{"compound": "Ag3AlGe2", "space_group": "Imma, no. 74", "method": "r²SCAN", "magnetization M [Bohr magnetons per atom]": 0.00}
{"compound": "ScZrMn3Co", "space_group": "P63mc", "method": "r²SCAN", "remark": "the magnetic order is undecided", "magnetization M [Bohr magnetons per atom]": 0.46}
{"compound": "Sr12Ni4O19", "space_group": "Pmmm", "method": "r²SCAN", "magnetization M [Bohr magnetons per atom]": 0.00}
{"compound": "TaFeSn4", "space_group": "P4/nbm", "method": "r²SCAN", "magnetization M [Bohr magnetons per atom]": 0.00}